Calculated properties

## a-Si:H (10% H, H12Si108 cell), reaction Si-Si + CH3OH → Si-OCH3 + H-Si of one molecule with one Si-Si bond, at one 2.38 Å bond picked as typical, with the attacked Si bonded to 4 Si, and the leaving Si to 4 Si at angles of 96°, 110° and 131° to the bond, with the molecule beside it, before it reacts
r2SCAN+rVV10 results
remark: a learned potential made the glass
distance from the attacked Si to the leaving Si: 2.37 Å
distance from the attacked Si to the molecule's O: 7.97 Å
distance from the molecule's O to the transferred H: 0.97 Å
distance from the leaving Si to the transferred H: 7.14 Å